Calculated properties

formula, symmetry, case, method, remark, result
PbGeO₃, P2₁/c, -, r²SCAN+rVV10, -, formation enthalpy -1.64 eV per atom
Rb₂GeS₃, C2/m, -, HSE06, -, calculated energy gap 3.52 eV
Rb2Cu9S6, Pmm2, -, r2SCAN, -, volume per atom 18.3 Å³/atom
KYZnTe₃, Cmcm, -, HSE06, -, calculated energy gap 2.07 eV
"20 µm of 3C-BP, doped to 2e15 cm⁻³", -, -, Band-to-band tunnelling model with HSE06 gap and PBE momentum matrix elements, an upper limit, log10 of the tunneling current at the breakdown voltage -20 A/cm²
GeF₂, P2₁2₁2₁, -, HSE06, -, calculated minimum direct band gap 5.56 eV
La4NiBe, Amm2, -, r2SCAN, -, formation enthalpy -0.04 eV per atom
V5Ge3, I4/mcm, -, r2SCAN, -, highest magnetic moment on any atom 1.05 Bohr magnetons; net magnetization 0.00 T; magnitude of the spin polarization at the Fermi level 0.0 %; min(E_non-FM) − EFM -20 meV per magnetic atom
W₂MoC₃, R32, -, r2SCAN, -, volume per atom 10.4 Å³/atom
"Al2O3: α-Al2O3 with 1 Ga and 1 O added, and 1 Al removed, structure 0278c5", -, -, our DFT code (PBEsol), -, energy relative to the initial configuration 0.22 eV
Na2SrO2, P-3m1, (0001) surface, r2SCAN, -, γ_surf 0.35 J/m²
BaCu₂S₂(001) surface, I4/mmm, -, r²SCAN+rVV10, -, γ_surf 0.84 J/m²
LaTmSiO5, C2/c, -, r2SCAN, -, density 6.15 g/cm^3; signed distance to the hull of all other phases (positive above) 10 meV atom⁻¹
Ca₂BiI, C2/m, -, r²SCAN+rVV10, -, formation enthalpy -1.37 eV per atom
Si–Si dimer with its dangling bonds capped by Cl (left) and H (right), -, -, PBE, -, sum of the strain and steric energies 0.05 eV per dimer; ionization energy 5.31 eV
Ag2SeO4, Fddd, -, HSE06, -, calculated minimum direct band gap 2.39 eV
"Si: silicon with 1 C and 3 O added, and 1 Si removed, structure 5bf772", -, -, our DFT code (PBEsol), -, energy relative to the initial configuration -0.20 eV
H|Si2|H at +0.18% strain with 21×10¹² holes per cm², -, -, r2SCAN, -, energy-gap Stark shift -6 meV; gate electrode voltage -2.12 V; capacitive effective thickness 1.70 nm
Zn3(AsO4)2, P-3, -, NEVPT2, -, E(³T_2) of Ni²⁺ 0.86 eV; Ni²⁺ ³A_2 → ³T_1(F) transition energy 1.50 eV; E(³T_1(P)) of Ni²⁺ 3.16 eV
"nitrogen-doped MoS₂ with a dopant concentration of 10^19.3 cm⁻³, grown at 800 °C and anion share 1", -, -, VASP (PBEsol), -, base-10 logarithm of the hole concentration per cm³ 17.25; log10 concentration at the solubility limit (at./cm³) 14.94; chemical potential excess over saturation 0.991 eV
"CuScO2, doped with 10^17.5 cm⁻³ Mg, grown at 1100 °C with anion share 0.8 and copper share 1", -, -, VASP (PBEsol with hybrid band edges), -, acceptor depth 0.256 eV
Pt2Mo-type MoNi₂(010) surface, Immm, no spin, r2SCAN, -, γ_surf 2.86 J/m²
"GaAs, doped with 10^18.5 cm⁻³ Zn, grown at 520 °C with anion share 1", -, -, our DFT code (r²SCAN), -, base-10 logarithm of the hole concentration per cm³ 18.50; chemical potential excess over saturation -0.395 eV
LiMg₂Si, Fm3̄m, -, PBE, -, formation enthalpy -0.04 eV per atom
"SnO, doped with 10^19.56 cm⁻³ Na and 10^19.4 cm⁻³ Pb, grown at 300 °C with anion share 1", -, -, our DFT code (r²SCAN), an upper limit, decimal logarithm of the compensation charge density in cm⁻³ 12
AcIr₃Cu₂, P6/mmm, -, PBE, -, volume per atom 17.5 Å³/atom
NbRhSb, Pnma, -, r2SCAN, -, highest magnetic moment on any atom 0.46 Bohr magnetons; net magnetization 0.00 T; magnitude of the spin polarization at the Fermi level 0.0 %; min(E_non-FM) − EFM -11 meV per magnetic atom
TlAl₃P₂S₂, P3m1, -, HSE06, -, calculated minimum direct band gap 1.17 eV
AlOF, P2₁/c, -, r2SCAN, -, magnetic moment per atom 0.00 μ_B/atom
BaMg₂(SO₄)₃, R3̄c, -, r2SCAN, -, volume per atom 13.6 Å³/atom
BaEuO2, R-3m, -, r2SCAN, -, density 7.29 g/cm^3; signed distance to the hull of all other phases (positive above) 22 meV atom⁻¹; crystal binding energy relative to isolated atoms 5.35 eV per atom; electronic DOS g(EF) 0.76 per eV per atom
L21 CuAuZn₂(110) surface, -, -, PBE, -, WF 4.71 eV